According to rev-vdW-DF2, the reaction Ni(Me-amd)* + H* → Ni* + HMe-amd* on Al-terminated Ni2Al3(10-11) (HMe-amd: N,N'-dimethylacetamidine, Me-amd: N,N'-dimethylacetamidinate) has a length of the breaking Ni-N bond in the transition state of 2.11 Å, a dTS(N-H), forming bond of 1.52 Å, a TS imaginary mode frequency with a frozen slab (absolute value) of 1140 1/cm, a net Bader charge of the adsorbate at the transition state of -3.45 e and a ZPE correction to Ea,fwd of -0.06 eV.